r²SCAN run on carbon (space group Fd-3m, No. 227), aluminum replacing carbon at the Shockley partial of 30° character, Burgers vector 1/6⟨112⟩, line along ⟨110⟩, glide plane (111), core structure: glide set, with its core atoms paired along the line, one defect per 10.1 Å of line finished: shortest bond length of Al at the dislocation core in the -1 charge state = 1.77 angstrom, Loewdin partial charge of the aluminum atom at the dislocation core, for overall defect charge -1 = 1.02 e, distance r from the core center, most stable site, charge state -1 = 1.8 angstrom, excess Voronoi volume, in the undecorated dislocation core, of the lowest-energy site for defect charge -1 = 8.4 %